First-principles data

At the r²SCAN+rVV10 level, Li substituting for Cu in Pt4Cu2Al9 (P-1) (1 in 4) shows an energy of substitution of 0.7 eV.